When ZnFe2S4 [Ama2] is calculated with hybrid DFT (HSE06), the atomic volume is 21.5 Å^3/atom. When Ta2Zn4N [#143] is calculated with DFT (r2SCAN), the atomic volume is 13.9 Å^3/atom. When Sr3CoNbN4 [#111] is calculated with DFT (r2SCAN), the atomic volume is 18.9 Å^3/atom. When Co2Rh [Pnma] is calculated with DFT (r2SCAN), the atomic volume is 12.0 Å^3/atom. We ran DFT (r2SCAN) on Mn6Ni5Cu25 [#123] and found that its atomic volume is 11.7 Å^3/atom. When La2Sn2O5 [P21/m] is calculated with r2SCAN+rVV10, the atomic volume is 17.6 Å^3/atom. When CaAg4MgO4 [P21] is calculated with DFT (r2SCAN), the atomic volume is 15.7 Å^3/atom. When TiNbFe4Sn2 [#123] is calculated with DFT (PBEsol), the atomic volume is 13.7 Å^3/atom. We ran DFT (r2SCAN) on CoTi2WN5 [#12] and found that its atomic volume is 10.3 Å^3/atom. When CaCr6Sn [#148] is calculated with DFT (r2SCAN), the atomic volume is 18.0 Å^3/atom. We ran DFT (r2SCAN) on Y2PdGe3 [P6/mmm] and found that its atomic volume is 20.6 Å^3/atom. We ran r2SCAN+U on BaLaMnF7 [#14] and found that its atomic volume is 14.8 Å^3/atom.